At the r2SCAN+SOC level, cubic Laves phase MgZn2 shows a mean density of states in a window of roughly ±0.2 eV centred on E_F of 0.208 states/eV per atom.

According to HISS, YNi3Au2 (space group P6/mmm) has a mean density of states in a window of roughly ±0.2 eV centred on E_F of 0.363 states/eV per atom.

According to r²SCAN, La2PSb (space group P4/mmm) (same cell size and shape as La2AsSb) has a mean density of states in a window of roughly ±0.2 eV centred on E_F of 0.046 states/eV per atom.

At the PBEsol level, HfTiNi2W2 (space group Imm2) shows a mean density of states in a window of roughly ±0.2 eV centred on E_F of 1.247 states/eV per atom.